Computed values

Crystal, Case, Functional, Remark, Result
amorphous SiO2 with 4.1 OH per nm², "reaction O-H* + O-Si(nPr)Cl2* → (O)2Si(nPr)Cl* + HCl (later ligand exchange; following O-H* + Si(nPr)Cl3 → O-Si(nPr)Cl2* + HCl; the grafted Si is bonded to one O of the surface), 1.45 nm² cell", ωB97M-V//r2SCAN+rVV10 with a CCSD(T) cluster correction, not checked against measurements; one patch of a glass that a learned potential made, "reaction energy (to the separated products) 0.48 eV; reaction energy (to the adsorbed products, before desorption) 0.22 eV; desorption energy of the gaseous product 0.26 eV"
elementary step *IrCl₃ + *SiCl₃ → *IrCl₂ + *SiCl₄ on the Si-terminated (011) surface of IrSi (b < a < c setting), -, RPBE//rev-vdW-DF2, this method puts whole depositions too far uphill; a bond is so stretched that an adsorbate may be little more than its pieces, reaction energy (each species adsorbed separately) 0.28 eV
a-Ta₃N₅, "reaction Ta-N + HF → Ta-F + H-N of one molecule with one Ta-N bond, averaged over 3 representative bonds", r2SCAN+rVV10, this method missed its lab check on reaction energies; a learned potential made the glass; the search is unsure in glasses with a metal; many such bonds gave no path; at some sites the attacked bond doesn't fully break; at some sites the search may have missed a lower form, "reaction energy (from the free gas and the empty glass, negative if favourable) -0.17 eV"
adsorbate-free In₀.₅Ga₀.₅As(110), "etch step *InF2 + HF(g) → *InF2-F + H (on 1 As) (HF splitting its H-F bond; once the site has reacted with 2 HF), cell area 1.46 nm²", r2SCAN+rVV10, not checked against measurements; the alloy is an ordered stand-in, reaction energy (from the separated reactants to the product) -0.80 eV
bare tungsten(110), "reaction [CH2O]* + Mo(NtBu)2(NMe2)2 → NMe2* + [CH2O]Mo(NtBu)2(NMe2)* (Mo(NtBu)2(NMe2)2 = bis(tert-butylimido)bis(dimethylamido)molybdenum) at a full inhibitor layer of trimethoxy(propyl)silane (bound by Si(nPr)(OMe)3 → SiC5H13O2* + CH2O* + ½ H2; 2.0 per nm²), supercell area of 1.48 nm²", r2SCAN+rVV10, not checked against measurements, reaction energy (from the separated reactants to the adsorbed products) 1.04 eV
reaction RuO(chd)* → Ru(chd)* + O* on Ru(10-11), "chd: 1,3-cyclohexadiene", rev-vdW-DF2, this method puts whole depositions too far uphill, reaction energy (each species adsorbed separately) -0.31 eV
amorphous Si₃N₄ with surface densities of 4.3 NH₂ and 4.3 NH per nm², "reaction Ru(tmm)(CO)3 → Ru(tmm)(CO)2* + CO (Ru(tmm)(CO)3 = tricarbonyl(trimethylenemethane)ruthenium) at a full inhibitor layer of acetic acid (bound by AcOH + NH2* → C2H3O2* + NH3; 4.3 per nm²), supercell area of 1.16 nm²", HSE06-D3(BJ)//r2SCAN+rVV10, not checked against measurements; its edge-sharing tetrahedra may be unusually reactive; one patch of a glass that a learned potential made; the slab has a lower form, reaction energy (from the separated reactants to the separated products) 1.42 eV
the reaction SiClF* → SiF* + Cl* on Si-terminated hexagonal MoSi2(10-11), -, optB88-vdW//rev-vdW-DF2, not checked against measurements, reaction energy (each species adsorbed separately) -0.24 eV
decomposition of adsorbed CH₂CH to adsorbed CH₂ and adsorbed CH on the Mo(110) surface, -, optB88-vdW//rev-vdW-DF2, not checked against measurements, reaction energy (each species adsorbed separately) -0.38 eV
amorphous HfO₂ with 6.7×10¹⁴ OH/cm², "reaction O-H* + Ru(dmbd)(CO)3 → O-Ru(CO)3(dmbd·H)* (Ru(dmbd)(CO)3 = tricarbonyl(2,3-dimethylbutadiene)ruthenium), supercell area of 1.19 nm²", optB88-vdW//r2SCAN+rVV10, not checked against measurements; one patch of a glass that a learned potential made, "reaction energy (from the separated reactants to the adsorbed products, with the surface annealed) -0.19 eV"
clean (110) surface of NiAl, "reaction [C6H6N]* + HfCl4 → Cl* + [C6H6N]HfCl3 at a full inhibitor layer of aniline (bound by aniline → C6H6N* + ½ H2; 4.3 per nm²), less one molecule per cell,, supercell area of 0.92 nm²", rev-vdW-DF2//r2SCAN+rVV10, not checked against measurements, reaction energy (from the separated reactants to the adsorbed products) -0.81 eV; reaction energy (from the separated reactants to the separated products) 0.20 eV
the reaction RhCl(CO)2* + B* → Rh(CO)2* + BCl* on Rh(111), -, r2SCAN+rVV10//rev-vdW-DF2, this method puts whole depositions too far uphill; the slab's lower magnetic state isn't used, reaction energy (each species adsorbed separately) -0.34 eV
N₂H₄(ads) → 2 NH₂(ads) on Ir(111), -, RPBE//rev-vdW-DF2, not checked against measurements, reaction energy (each species adsorbed separately) -1.12 eV
reaction Cu(acac)2* + O* → Cu(acac)* + CH3C(O)2CHC(CH3)O* on Cu(111), acac: acetylacetonate, rev-vdW-DF2, this method puts whole depositions too far uphill, reaction energy (each species adsorbed separately) 0.25 eV
the reaction Ti(CH3)Cp2* → Ti(CH3)(Cp)* + (Cp)* on Si-terminated C54-TiSi2(111), -, rev-vdW-DF2, this method puts whole depositions too far uphill; the surface itself rearranges, reaction energy (each species adsorbed separately) 0.16 eV
reaction Al(acac)Cl* → Al(acac)* + Cl* on Al-terminated RuAl(100), acac: acetylacetonate, RPBE//rev-vdW-DF2, this method puts whole depositions too far uphill, reaction energy (each species adsorbed separately) 0.56 eV